Ce3MgAlS7 (P63) by r2SCAN => Al–S nearest-neighbor distance 2.23 angstrom, Mg–S nearest-neighbor distance 2.56 angstrom, Ce–S nearest-neighbor distance 2.85 angstrom
monoclinic MgNaO6WY (P21), calculated at 300 K by r2SCAN => phonon thermal conductivity along the a axis 4.6 W/mK, κ_L along b 5.0 W/mK, c-axis lattice thermal conductivity 3.9 W/mK
rhombohedral B2CCe (R-3m) by r2SCAN => net spin moment 0.0 μ_B/atom
monoclinic Ag2F8RhSr (P2/m) by r2SCAN => √⟨u_a²⟩ of Ag at 298 K 0.151 angstrom, √⟨u_b²⟩ of Ag at 298 K 0.098 angstrom, root mean square atomic displacement (Ag, ∥ c, 298 K) 0.103 angstrom, √⟨u_a²⟩ of Sr at 298 K 0.133 angstrom, √⟨u_b²⟩ of Sr at 298 K 0.093 angstrom, root mean square atomic displacement (Sr, ∥ c, 298 K) 0.117 angstrom
orthorhombic BaLa2O10Ti3 (Cmcm), holes in the valence band by HSE06+SOC => peak τ-scaled power factor σS²/τ at 300 K 14 ×10¹⁰ W/(m K² s), peak τ-scaled power factor σS²/τ at 600 K 24 ×10¹⁰ W/(m K² s), peak τ-scaled power factor σS²/τ at 900 K 29 ×10¹⁰ W/(m K² s)
monoclinic LaLiO2 (P21/c), calculated at 300 K by r2SCAN => phonon thermal conductivity along the a axis 2.8 W/mK, κ_L along b 2.4 W/mK, c-axis lattice thermal conductivity 2.6 W/mK
pyrite-type plumbic oxide, holes in the valence band by r2SCAN+SOC (remark: The undoped crystal's own electrons and holes change the coefficient by 10 μV/K or more up to 10²¹ per cm³ at 300 K, up to 10²¹ at 600 K and up to 10²¹ at 900 K, and the second set's often at heavier doping and lower temperature too. Those values, of which some even have their sign reversed, hang on the overlap, and on giving electrons and holes the same relaxation time. r2SCAN can close a real gap. HSE06 gives these bands no gap) => Seebeck coefficient S at T = 900 K and doping concentration 1e+18 cm⁻³ -42 uV/K, Seebeck coefficient S at T = 900 K and doping concentration 1e+19 cm⁻³ -40 uV/K, Seebeck coefficient S at T = 900 K and doping concentration 1e+20 cm⁻³ -27 uV/K, Seebeck coefficient S at T = 900 K and doping concentration 1e+21 cm⁻³ 91 uV/K
hexagonal AsBBa3O3 (P63/mmc), holes in the valence band by r2SCAN+SOC => Seebeck coefficient S at T = 900 K and doping concentration 1e+18 cm⁻³ 714 uV/K, Seebeck coefficient S at T = 900 K and doping concentration 1e+19 cm⁻³ 516 uV/K, Seebeck coefficient S at T = 900 K and doping concentration 1e+20 cm⁻³ 316 uV/K, Seebeck coefficient S at T = 900 K and doping concentration 1e+21 cm⁻³ 112 uV/K